Simulation summary

GFN1-xTB (tight binding) predicts that wurtzite InN (space group P63mc) (-1.5% uniaxial strain along [1-100]) has an energy difference ΔE with respect to the unstrained lattice of 1.036 meV atom⁻¹ and a uniaxial tensile stress (negative in compression) of -1.265 GPa.
DFT-PBEsol predicts that monoclinic HfCs2Cl4Br2 (space group C2/m) (+2% biaxial strain in the (100) plane) has an energy difference ΔE with respect to the unstrained lattice of 1.385 meV atom⁻¹ and a mean in-plane stress (negative in compression) of 0.306 GPa.
PET-MAD-S 1.6 (machine-learned potential) predicts that α-PbO2-type GeO2 (space group Pbcn) (+4.5% shear strain between [010] and [100]) has an energy difference ΔE with respect to the unstrained lattice of 9.934 meV atom⁻¹ and a τ of 7.699 GPa.
DFT-r2SCAN gives tetragonal AlIn2P2As (space group I-4m2) (+1.6% biaxial strain in the (001) plane, other dimensions held) an energy difference ΔE with respect to the unstrained lattice of 6.054 meV atom⁻¹ and a mean in-plane stress (negative in compression) of 2.402 GPa.
PET-MAD-S 1.6+D3(BJ) (machine-learned potential) predicts that monoclinic Cd5MgS6 (space group Cm) (-3.6% biaxial strain in the (010) plane, other dimensions held) has an energy difference ΔE with respect to the unstrained lattice of 28.22 meV atom⁻¹ and a mean in-plane stress (negative in compression) of -5.484 GPa.
PET-OMat-S (machine-learned potential) gives trigonal Al2CuNiCo (space group P3m1) (+3% shear strain between [0001] and [1-100]) an energy difference ΔE with respect to the unstrained lattice of 1.658 meV atom⁻¹ and a τ of 1.339 GPa.
DFT-r2SCAN predicts that orthorhombic Ga2AlNAs2 (space group Imm2) (+2.25% uniaxial strain along [100], other dimensions held) has an energy difference ΔE with respect to the unstrained lattice of 5.661 meV atom⁻¹ and a uniaxial tensile stress (negative in compression) of 4.372 GPa.
PET-OMAD-S (machine-learned potential) gives YPd2Al (space group P63/mmc) (+3.38% shear strain between [11-20] and [1-100]) an energy difference ΔE with respect to the unstrained lattice of 2.493 meV atom⁻¹ and a τ of 1.297 GPa.
DFT-r2SCAN predicts that hexagonal Ga2S3 (space group P61) (+2% biaxial strain in the (11-20) plane) has an energy difference ΔE with respect to the unstrained lattice of 4.970 meV atom⁻¹ and a mean in-plane stress (negative in compression) of 1.764 GPa.
DFT-PBEsol predicts that ZnHgTe2 (space group P3m1) (+1.5% biaxial strain in the (11-20) plane) has an energy difference ΔE with respect to the unstrained lattice of 3.208 meV atom⁻¹ and a mean in-plane stress (negative in compression) of 1.119 GPa.
DFT-PBEsol predicts that rhombohedral Ga4HgSb4Te (space group R3m) (+2% uniaxial strain along [11-20], other dimensions held) has an energy difference ΔE with respect to the unstrained lattice of 3.056 meV atom⁻¹ and a uniaxial tensile stress (negative in compression) of 1.631 GPa.
EAM (force field) gives rhombohedral Au2Pt3 (space group R-3m) (+1.5% shear strain between [11-20] and [0001]) an energy difference ΔE with respect to the unstrained lattice of 0.571 meV atom⁻¹ and a τ of 0.606 GPa.
r²SCAN+rVV10+SOC gives GaAl3As2Sb2 (space group P3m1) (+3.38% shear strain between [0001] and [11-20]) an energy difference ΔE with respect to the unstrained lattice of 2.659 meV atom⁻¹ and a τ of 0.975 GPa.
DFT-r2SCAN gives cubic KTaO3 (potassium tantalate) (space group Pm-3m) (+2% uniaxial strain along [111]) an energy difference ΔE with respect to the unstrained lattice of 4.293 meV atom⁻¹ and a uniaxial tensile stress (negative in compression) of 5.425 GPa.
DFT-PBEsol gives rhombohedral ordered Sc0.4In0.2Al0.4N (space group R-3m) (-3.6% biaxial strain in the (0001) plane, other dimensions held) an energy difference ΔE with respect to the unstrained lattice of 51.80 meV atom⁻¹ and a mean in-plane stress (negative in compression) of -23.86 GPa.
DFT-PBEsol predicts that orthorhombic TlLiCl2 (space group Cmcm) (+3% biaxial strain in the (010) plane, other dimensions held) has an energy difference ΔE with respect to the unstrained lattice of 6.464 meV atom⁻¹ and a mean in-plane stress (negative in compression) of 1.306 GPa.
vdW-DF3-opt1 gives Sn3Ge2S10 (space group P-3m1) (-0.8% biaxial strain in the (0001) plane) an energy difference ΔE with respect to the unstrained lattice of 1.401 meV atom⁻¹ and a mean in-plane stress (negative in compression) of -1.277 GPa.
rVV10 predicts that trigonal Sn3ZrS7Se (space group P3m1) (+2.25% shear strain between [11-20] and [1-100]) has an energy difference ΔE with respect to the unstrained lattice of 1.610 meV atom⁻¹ and a τ of 0.960 GPa.
MACE-MPA-0 (machine-learned potential) gives trigonal Cu2BaGeS4 (space group P3121) (+1.6% biaxial strain in the (0001) plane) an energy difference ΔE with respect to the unstrained lattice of 3.255 meV atom⁻¹ and a mean in-plane stress (negative in compression) of 1.432 GPa.
DFT-r2SCAN gives orthorhombic AlIn2BAs4 (space group Amm2) (+1.5% biaxial strain in the (001) plane) an energy difference ΔE with respect to the unstrained lattice of 3.393 meV atom⁻¹ and a mean in-plane stress (negative in compression) of 1.545 GPa.
DFT-PBEsol predicts that WAlO4 (space group C2/m) (+2% biaxial strain in the (001) plane, other dimensions held) (remark: doubtful: two programs disagree under PBEsol) has an energy difference ΔE with respect to the unstrained lattice of 14.07 meV atom⁻¹.
DFT-HSE06 gives tetragonal TaTe4 (tantalum tetratelluride) (space group P4/mcc) (+1.6% uniaxial strain along [001], other dimensions held) an energy difference ΔE with respect to the unstrained lattice of 2.249 meV atom⁻¹ and a uniaxial tensile stress (negative in compression) of 1.555 GPa.
DFT-PBEsol gives Rb5AuI4 (space group I4/mmm) (+1% biaxial strain in the (001) plane) an energy difference ΔE with respect to the unstrained lattice of 0.831 meV atom⁻¹ and a mean in-plane stress (negative in compression) of 0.274 GPa.
PET-MAD-S 1.6 (machine-learned potential) predicts that rhombohedral ordered In0.5Al0.5P0.5As0.5 (space group R3m) (-0.5% biaxial strain in the (0001) plane) has an energy difference ΔE with respect to the unstrained lattice of 0.514 meV atom⁻¹ and a mean in-plane stress (negative in compression) of -0.699 GPa.
DFT-PBEsol predicts that monoclinic ZnCaBaCs2Se4 (space group Cm) (+3% biaxial strain in the (010) plane, other dimensions held) has an energy difference ΔE with respect to the unstrained lattice of 6.507 meV atom⁻¹ and a mean in-plane stress (negative in compression) of 0.895 GPa.
PET-MAD-S 1.6 (machine-learned potential) gives Cd2Zn3O5 (space group Cm) (-2.4% uniaxial strain along [100]) an energy difference ΔE with respect to the unstrained lattice of 2.743 meV atom⁻¹ and a uniaxial tensile stress (negative in compression) of -2.742 GPa.
DFT-r2SCAN gives monoclinic InRb2CsBr4 (space group P2/m) (+3.6% uniaxial strain along [010]) an energy difference ΔE with respect to the unstrained lattice of 1.796 meV atom⁻¹ and a uniaxial tensile stress (negative in compression) of 0.391 GPa.
DFT-r2SCAN predicts that rhombohedral ordered Mg0.2Cd0.4Hg0.4Te (space group R3m) (-1% biaxial strain in the (0001) plane) has an energy difference ΔE with respect to the unstrained lattice of 1.577 meV atom⁻¹ and a mean in-plane stress (negative in compression) of -0.731 GPa.
DFT-r2SCAN predicts that trigonal ordered Cd0.25Hg0.25Zn0.5Se (space group P3m1) (+4.5% shear strain between [11-20] and [1-100]) has an energy difference ΔE with respect to the unstrained lattice of 2.977 meV atom⁻¹ and a τ of 0.818 GPa.
DFT-r2SCAN gives Ba4SiGeS4Se4 (space group Pm) (+1.5% uniaxial strain along [010]) an energy difference ΔE with respect to the unstrained lattice of 1.040 meV atom⁻¹ and a uniaxial tensile stress (negative in compression) of 0.731 GPa.
PET-OMat-S (machine-learned potential) predicts that monoclinic ordered ZnS0.25Se0.25Te0.5 (space group Cm) (-3% uniaxial strain along [010]) has an energy difference ΔE with respect to the unstrained lattice of 4.882 meV atom⁻¹ and a uniaxial tensile stress (negative in compression) of -2.088 GPa.
MACE-MPA-0 (machine-learned potential) gives cubic GaMn2Ti (space group Fm-3m) (-2.4% biaxial strain in the (001) plane) an energy difference ΔE with respect to the unstrained lattice of 8.429 meV atom⁻¹ and a mean in-plane stress (negative in compression) of -4.043 GPa.